First-principles data

## cubic Cu3Mn (Pm-3m)
SevenNet-l3i5 (machine-learned potential) results
remark: not the ground state; without LO-TO splitting
highest-frequency Γ mode without LO–TO splitting: 267 cm^-1

## monoclinic Bi2Ag2LiRb3 (Pm)
PBEsol results
remark: without LO-TO splitting
highest-frequency Γ mode without LO–TO splitting: 205 cm^-1

## tetragonal NaMgRbTe2 (I-4m2)
PET-MAD-S 1.6 (machine-learned potential) results
remark: without LO-TO splitting
highest-frequency Γ mode without LO–TO splitting: 246 cm^-1

## monoclinic copper molybdate (C2/c)
rVV10 results
remark: without LO-TO splitting
highest-frequency Γ mode without LO–TO splitting: 815 cm^-1